DFT results

When the aqueous cleavage of the Si-O bond of Si(OH)3-OGa(OH)2(H2O) (a cluster model of a silicate of Ga) by H3PO4 (3 further explicit waters, etchant at 1 mol/L, associative path) is calculated with ωB97M-V/C-PCM//B3LYP-D4 (remark: this method missed its lab check; includes the metal's uptake of water; the metal may hold too few waters; forms with a further bridge, which can be much lower, were left out), the Gibbs energy of the first transition state relative to the separated reactants (Si-O forms, 25 °C) is 45.6 kJ/mol and the Gibbs energy of the intermediate relative to the separated reactants (adduct, 25 °C) is 20.7 kJ/mol.

We ran LAK with a full core hole on r²SCAN geometries on an O atom (of a hydroxyl; neighbours Ga at 1.84 Å (which has 5 O), Zn at 1.93 Å (4 O); H at 0.993 Å; 0.99 Å from the defect) at interstitial H (charge +1; as a hydroxyl; nearest metals Zn at 2.5 Å, Ga at 2.5 Å, Ga at 2.6 Å, Zn at 2.6 Å and Ga at 2.7 Å) in amorphous oxide with a metal composition of In:Ga:Zn = 1:4:1 (broadened by 1 eV, energy scale aligned to the experimental peak of ZnO) (remark: not checked against measurements; a learned potential made the glass) and found that its peak cross-section of the O K-edge absorption (the only peak) is 1.53 Mb.

When Pb-doped 4H-SiC (P6₃mc, 1.56% of C sites substituted, 7.6×10²⁰ cm⁻³) (ordered neutral h-site dopants, 4 Si neighbors, undoped-host lattice (r2SCAN), site sym. 3m, w/o SOC) is calculated with TASK on r²SCAN geometries (remark: not checked against measurements; another form is close in energy, and other methods may prefer it), the calculated mean energy of the Pb p level in the gap (above the valence band edge) is 1.03 eV, the calculated bottom of the Pb p level in the gap (above the valence band edge) is 0.81 eV, the calculated top of the Pb p level in the gap (above the valence band edge) is 1.36 eV, the filling of the Pb p level in the gap is 100 % and the share on Pb of the Pb p level in the gap is 33 %.

We ran HSE06 on r²SCAN geometries on amorphous La$_{2}$O$_{3}$ with one added Ga atom (+3 charge state, average over supercells) (remark: not checked against measurements; a learned potential made the glass) and found that its barrier to migrate 10 Å from its lowest site is 3.36 eV.